Calculations on Sc2Sb2Se3Te3 [Pm, no. 6] with HSE12s (remark: doubtful: the cells may differ in a second way, such as a distortion that only some of them made, so their differences needn't come from the stated change) yield a calculated lowest direct band-gap energy E_dir of 0.773 eV.
With r2SCAN, we obtain for ZnNbVO6 [Cm] (+2% uniaxial strain along [100]) a calculated bandgap of 2.51 eV.
Calculations on Sn3MoS6Se2 [C2/m, no. 12] with PET-MAD-S 1.6 (machine-learned potential) yield a heat of formation of -0.49 eV atom⁻¹.
Calculations on PtSi2O4 [P21/c, no. 14] (-2% uniaxial strain along [100]) with HSE06 yield a calculated lowest direct band-gap energy E_dir of 2.265 eV.
With r2SCAN+rVV10, we obtain for C5H5N3S [P-1, no. 2] a heat of formation of -0.02 eV atom⁻¹.
With PET-OMat-S (machine-learned potential), we obtain for CdSn3S4 [Pm-3m, no. 221] (on the lattice of Sn3ZnS4) a G_Hill of 26.11 GPa, a Young's modulus E in the Hill approximation of 69.27 GPa, a c11 of 148.4 GPa, a c12 of 25.53 GPa, a c44 of 13.46 GPa and a Voigt-Reuss-Hill Poisson ratio ν_VRH of 0.326.
Calculations on Sn2MgSrSe4 [Cmmm, no. 65] (+1.5% biaxial strain in the (100) plane) with r2SCAN yield a unit-cell parameter a of 8.342 Å, a unit cell dimension b of 12.08 Å, a unit-cell parameter c of 4.274 Å, a calculated density of 5.130 g/cm^3, a ⟨dNN⟩ of 2.928 Å and a shortest Sn–neighbor distance in the first coordination shell of 2.990 Å.
Calculations on Sn2Cu5Ni [Pmm2, no. 25] with mBEEF yield a D(E) averaged from about 0.2 eV below to about 0.2 eV above EF of 0.333 states/eV per atom.
Calculations on Ga4InCu2 [C2/m, no. 12] with PBEsol yield a volume of 17.0 Å^3/atom.
Calculations on an ultrathin sheet of ZrS2 with GFN1-xTB (tight binding) yield an average in-plane Young's modulus Y2D of 46.36 N/m.
With GW (G0W0@HSE06), we obtain for ordered Hf0.75Zr0.25O2 [P-42m, no. 111] a calculated bandgap of 6.54 eV.
With SevenNet-l3i5 (machine-learned potential), we obtain for V5MoC4 [P4/m] a c44 of 20.79 GPa, a Voigt-Reuss-Hill Poisson ratio ν_VRH of 0.391, a polycrystalline longitudinal sound velocity of 6.548 km/s, a transverse wave speed cT in a polycrystalline solid of 2.775 km/s and a ΘD (elastic) of 440.0 K.
With HSE06, we obtain for Zn2Be2STe3 [Pmm2, no. 25] a calculated bandgap of 2.38 eV.
Calculations on Ge4H8N2S2 [C2/c] with rVV10 yield a volume of 14.3 Å^3/atom.
With r2SCAN, we obtain for Ag2GeS2Te [Imm2, no. 44] (+4.5% shear strain between [001] and [100]) an energy difference ΔE with respect to the unstrained lattice of 2.711 meV/atom and a shearing stress (τ) of 0.765 GPa.
With PBEsol, we obtain for SrRu2Se6 [P-31m] a lowest zone-center optical phonon frequency (negative if imaginary) of -63.14 1/cm, a reflectivity at 589 nm of 45.53 %, a real refractive index (589 nm) of 3.450, a k (589 nm) of 2.352, a real refractive index (193 nm) of 1.840 and a k (193 nm) of 1.563.
With PBEsol, we obtain for GaFeMnV [F-43m, no. 216] (+1.2% uniaxial strain along [111]) a local orbital moment on the most magnetic species of 0.025 μB, an energy difference ΔE with respect to the unstrained lattice of 1.724 meV/atom and an applied uniaxial stress (σ > 0 for tension) of 4.049 GPa.
With r2SCAN, we obtain for Au9InSn2 [P-6m2] (+3% biaxial strain in the (0001) plane) (remark: doubtful: two programs disagree under PBEsol) a unit-cell parameter c of 21.38 Å.
With r2SCAN+D3(BJ)-ATM, we obtain for Ag2Cd2InGa [Pm] (+3.6% biaxial strain in the (001) plane, other dimensions held) a D(E) averaged from about 0.2 eV below to about 0.2 eV above EF of 0.310 states/eV per atom, an energy difference ΔE with respect to the unstrained lattice of 19.43 meV/atom and a direction-averaged in-plane stress σip (positive for tension) of 3.961 GPa.
Calculations on GaPt3Y4 [Pmm2, no. 25] (-2% biaxial strain in the (001) plane) with PBEsol yield a D(E) averaged from about 0.2 eV below to about 0.2 eV above EF of 0.724 states/eV per atom, an energy difference ΔE with respect to the unstrained lattice of 7.220 meV/atom and a direction-averaged in-plane stress σip (positive for tension) of -2.651 GPa.
Calculations on ordered Sn0.375Ge0.625 [P-43m, no. 215] with PBEsol yield a lowest zone-center optical phonon frequency (negative if imaginary) of 50.26 1/cm.
With PBEsol, we obtain for SrTaO3 [I4/mcm] (+1.5% uniaxial strain along [110]) a volume of 13.1 Å^3/atom.
With GAM, we obtain for BeAs2 [P21/c] (at 5 GPa) a directional harmonic mean hole mass ⟨1/mh*⟩⁻¹ of 0.313 m0.
With PBEsol, we obtain for SnWCa4O8 [P4/mmm, no. 123] a heat of formation of -2.49 eV atom⁻¹.